Calculated properties

r2SCAN+rVV10 gives CsInCl4 (I41/a, no. 88) a formation energy of -1.77 eV per atom.
r2SCAN meta-GGA predicts that Li2TlIO6 (R3, no. 146) has a mean Bader basin volume (Li) of 3.0 Å³, a mean Bader basin volume (Tl) of 15.4 Å³, a mean Bader basin volume (I) of 8.6 Å³ and a mean Bader basin volume (O) of 13.5 Å³.
r2SCAN+U gives Ac6NpO12 (R-3, no. 148) an electrons per atom (filled shells, Np 5f) of 3.5, a band centre from the valence band top (filled shells, Np 5f) of -1.40 eV, an electrons per atom (filled shells, O 2p) of 4.7 and a band centre from the valence band top (filled shells, O 2p) of -1.47 eV.
r2SCAN meta-GGA predicts that LaAl6 (P4/nbm) has a density of 3.47 g/cm³.
r2SCAN meta-GGA gives Rb2LiNp3O12 (R-3m, no. 166) a distance to the next valence band of 0.17 eV.
r2SCAN+rVV10 gives BiZr4Te3 (Pmmn, no. 59) a colour CIELAB (L*) of 74, a colour CIELAB (a*) of -1, a colour CIELAB (b*) of 4 and a colour CIELAB (C*) of 5.
r2SCAN+U gives K2NiCl3F (Immm, no. 71) a nearest neighbours (Ni–F) of 2.04 Å, a nearest neighbours (Ni–Cl) of 2.44 Å and a nearest neighbours (K–Cl) of 3.06 Å.
HSE06 hybrid DFT gives Pb2ZnTeO6 (C2/m, no. 12) a computed band gap of 2.83 eV.
r2SCAN meta-GGA predicts that Hf2ZrZnN (Cmcm, no. 63) has a quadrupole coupling size (Zr) of 44.3 MHz, a highest NQR line (Zr) of 13.3 MHz, a field gradient Vzz (Zn) of 6.24 ×10²¹ V/m², a field gradient's asymmetry (Zn) of 0.55, a quadrupole coupling size (Zn) of 18.4 MHz and a highest NQR line (Zn) of 5.25 MHz.
r2SCAN meta-GGA gives Mn3SiN (Cmcm) a resistivity times mean free path along worst axis of 27.9 ×10⁻¹⁶ Ω m².
r2SCAN+SOC predicts that K3UO2F5 (I41/a, no. 88) has a valence spin splitting of 0.00 meV, a valence spin splitting coefficient α of 0.00 eV Å, a conduction spin splitting of 0.00 meV and a conduction spin splitting coefficient α of 0.00 eV Å.
r2SCAN meta-GGA predicts that YCoIrGe2 (I-4m2, no. 119) has a bulk modulus of 137 GPa.
r2SCAN+U shifted to the HSE06 gap gives Li2CuFeO4 (P2/m, no. 10) a computed onset above band gap of 0.26 eV, an onset of direct absorption at 10 per μm of 2.61 eV, a direct absorption at 589 nm of 0.88 per μm and an efficiency of an ideal solar cell 0.5 μm thick by direct absorption of 15.4 %.
r2SCAN meta-GGA gives BaPdScS3 (Cmcm, no. 63) a mean Bader charge (Ba) of 1.46 e, a mean Bader charge (Pd) of 0.06 e, a mean Bader charge (Sc) of 1.84 e and a mean Bader charge (S) of -1.12 e.
r2SCAN meta-GGA gives BaMgAl2Si (Imm2) a quadrupole coupling size (Mg) of 4.20 MHz, a highest NQR line (Mg) of 1.26 MHz, a field gradient Vzz (Si) of -3.53 ×10²¹ V/m² and a field gradient's asymmetry (Si) of 0.26.
r2SCAN meta-GGA gives Ta5Ru (C2/m, no. 12) an elastic constant (C44) of 91.6 GPa, an elastic constant (C55) of 92.5 GPa, an elastic constant (C66) of 86.6 GPa, an elastic constant (C15) of 3.5 GPa, an elastic constant (C25) of -3.0 GPa and an elastic constant (C35) of 10.3 GPa.
r2SCAN meta-GGA predicts that Sc2Ni5As3 (Cmc21, no. 36) has a plasma frequency of 2.38 eV, a rms Fermi velocity of 2.29 ×10⁵ m/s, a resistivity times mean free path of 21.9 ×10⁻¹⁶ Ω m², a lowest plasma frequency of 1.85 eV, a highest plasma frequency of 3.09 eV and a resistivity times mean free path along best axis of 13.8 ×10⁻¹⁶ Ω m².
HSE06 hybrid DFT predicts that MgHgP2O7 (P-1, no. 2) has a computed band gap of 3.91 eV.
r2SCAN+rVV10 predicts that Mg2CdZnSe4 (I-42m, no. 121) has a computed least direct gap of 2.23 eV.
r2SCAN meta-GGA predicts that Ca3Rh4Sn2 (C2/m, no. 12) has a bulk modulus of 76 GPa.
r2SCAN+rVV10 predicts that Cs3Ag2HgCl9 (P-3m1) has a colour CIELAB (L*) of 20, a colour CIELAB (a*) of 11, a colour CIELAB (b*) of -12 and a colour CIELAB (C*) of 16.
r2SCAN+U predicts that Mg2MnF6 (P42/mnm, no. 136) has a nearest neighbours (Mg–F) of 1.99 Å and a nearest neighbours (Mn–F) of 2.09 Å.
r2SCAN meta-GGA gives CaRh4Si2 (P42/mnm) an electrons per atom (filled shells, Rh 4d) of 8.4, a band centre from the Fermi level (filled shells, Rh 4d) of -2.72 eV, an electrons per atom (filled shells, Si 3p) of 2.8 and a band centre from the Fermi level (filled shells, Si 3p) of -3.73 eV.
r2SCAN meta-GGA predicts that Y2AgAu (P4/mmm, no. 123) has a states at the Fermi level per eV per atom of its element (Y 4d) of 0.71, a states at the Fermi level per eV per atom of its element (Ag 4d) of 0.059 and a states at the Fermi level per eV per atom of its element (Au 5d) of 0.070.